DFT results

[revTPSS] LiLu2AuO2Te2 (No. 115): calculated minimum direct band gap = 1.030 eV
[r2SCAN+rVV10] ZnIn2Cl4 (C2/m): calculated minimum direct band gap = 2.762 eV
[DD-PBE0] SrZnAl2O5 (No. 5): calculated minimum direct band gap = 5.917 eV
[WC] strontium carbonate (SrCO3) (No. 44): calculated minimum direct band gap = 4.972 eV
[HSE] Li2ZnPbO4 (No. 121): calculated minimum direct band gap = 2.388 eV
[HSE06+D3(BJ)] platinum diselenide (PtSe2) (No. 166): calculated minimum direct band gap = 1.222 eV
[HSE] Li3BiSe3S (No. 8): calculated minimum direct band gap = 1.629 eV
[HSE] Sc5Al2N7 (R-3m), +1.5% biaxial strain in the (0001) plane, other dimensions held: calculated minimum direct band gap = 2.548 eV
[HISS] In2GaAsPSb (No. 8), [100], [010] shear strain component = +3.38%: calculated minimum direct band gap = 0.865 eV, E_strained − E_unstrained = 2.833 meV/atom, shear stress component = 0.991 GPa
[HSE] MgZnS2 (R3m): calculated minimum direct band gap = 3.645 eV
[evGW0@r2SCAN] ordered Na2AuP0.5Sb0.5 (No. 38): calculated minimum direct band gap = 0.686 eV
[PBEsol+SOC] caesium sulfide (Cs2S) (No. 225): calculated minimum direct band gap = 2.497 eV
[DD-r2SCANH] Fr2CuAgO4 (No. 38): calculated minimum direct band gap = 4.250 eV
[TASK] Al2CO (R-3m), +2.25% biaxial strain in the (10-10) plane, other dimensions held: calculated minimum direct band gap = 1.930 eV
[HSE] Al3NP2 (Imm2), at 10 GPa: calculated minimum direct band gap = 0.763 eV
[GGA-PBEsol] Al3P2As (No. 119): calculated minimum direct band gap = 1.741 eV